formula, symmetry, functional, remark, largest local moment [μ_B], saturation magnetisation μ_0M_s [T], absolute spin polarisation at the Fermi level [%], energy gain of the FM state over the most stable alternative spin configuration [meV per magnetic atom]
tetragonal Ba₃Ru₂P₄, "I4/mmm, tetragonal", r²SCAN, the magnetic order is undecided, 0.31, 0.03, 35, 0.0